| formula | space group | case | method | remark | result |
|---|---|---|---|---|---|
| HfCuPd3Zn | R3m | - | HSE | without LO-TO splitting | highest zone-center phonon frequency 347 cm⁻¹ |
| calcium metagermanate (CaGeO3) | R-3 | - | LDA | - | mean electronic relative permittivity 3.788; long-wavelength refractive index (mean over directions) 1.946; birefringence (extraordinary less ordinary index) -0.065 |
| TiSiC2 | P63mc | - | r²SCAN | - | density 3.549 g/cm³; mean distance to the nearest neighbour 1.916 Å; lattice constant a 3.228 Å; lattice constant c 10.37 Å; mean distance from the Ti site to its 4 nearest neighbours 2.012 Å |
| AlPS3Se | P1 | +1.6% biaxial strain in the (001) plane | HSE06+BSE | - | binding energy of the lowest direct exciton 0.493 eV; refractive index at 589 nm with excitons 2.493 |
| Ba2Au3Ga | Pmm2 | - | optB86b-vdW | - | density of states within about 0.2 eV of the Fermi level 0.579 states/eV per atom |
| KAuI2 | P63/mmc | - | r²SCAN | - | volume 55 Å³ per atom |
| Y2LuAlS6 | R3 | - | MACE-MPA-0+D3(BJ) (machine-learned potential) | without LO-TO splitting | highest zone-center phonon frequency 353 cm⁻¹ |
| VAg3 | Pm-3m | on the lattice of VPd3 | MS1 | - | density of states within about 0.2 eV of the Fermi level 0.563 states/eV per atom; mean Fermi velocity 3.760 10⁵ m/s; spin polarisation near the Fermi level 20.45 %; largest spin moment on one atom 2.556 μB |
| Ru2Pt3 | R-3m | +2.4% biaxial strain in the (0001) plane | LDA | - | calculated band gap 0.0 eV |
| CuAlSnS4 | I-4 | - | r²SCAN | - | formation energy -0.8 eV per atom |
| ScMnRh2 | P4/mmm | - | optPBE-vdW | - | volume 15 Å³ per atom |
| SnSiO4 | Cmmm | +2% uniaxial strain along [001], other dimensions held | r²SCAN | - | energy relative to the unstrained cell 5.877 meV/atom; uniaxial stress, positive in tension 9.812 GPa |